Calculated properties

When ZrNb₂MoB₄ (No. 166) (on the lattice of ZrNb2MoC4) is calculated with PBEsol, the density of states within about 0.2 eV of the Fermi energy is 0.244 states/eV per atom. We ran PET-MAD-S 1.6 (machine-learned potential) on BePbPSb (No. 9) and found that its heat of formation is 0.0 eV per atom. We ran PET-OMat-S (machine-learned potential) on W₃Si₂ (No. 127) (-2% biaxial strain in the (001) plane) and found that its atomic volume is 14 Å3/atom. We ran M06-SX on lead scandium niobate (No. 12) and found that its photon energy at which the absorption coefficient reaches 10 μm⁻¹ is 4.466 eV, its R(589 nm) is 18.30 %, its refractive index at 589 nm is 2.495, its k (589 nm) is 0.000, its refractive index at 193 nm is 2.527 and its k (193 nm) is 1.596. We ran SCAN+rVV10 on Nb₃V₃Fe₂ (No. 12) (remark: doubtful: it includes the strain energy of another functional's geometry) and found that its relative energy taking the Fmmm atomic ordering with 75% unlike-species pairs as zero is -22.91 meV per atom. When Fe₃Pt (No. 10) is calculated with BEEF-vdW, the heat of formation is -0.1 eV per atom. When ZrAu₄ (No. 87) (+2% biaxial strain in the (001) plane) is calculated with PBEsol, the density of states within about 0.2 eV of the Fermi energy is 0.345 states/eV per atom, the ΔE vs. the undeformed cell is 4.048 meV per atom and the average in-plane stress (σ_xx + σ_yy)/2 (tensile > 0) is 1.726 GPa. When V₂WO₈ (No. 1) (P1 order with 75% unlike pairs) is calculated with PBEsol, the average electron effective mass is 1.15 m_0. We ran r²SCAN on WRu₂Ni₃Al₄ (No. 99) (+2% uniaxial strain along [110]) and found that its mean lateral strain ε_lat is -0.497 %. When Fe5Pt4Co (Pmmm) is calculated with r²SCAN, the net magnetic moment μ is 1.8 μ_B/atom. We ran LDA on Li₂HPS₄ (No. 1) (-3% uniaxial strain along [100], other dimensions held) and found that its theoretical energy band gap is 2.5 eV. We ran CAM-B3LYP on Au₂ZnGeS₄ (No. 31) and found that its theoretical E_g^dir is 4.730 eV.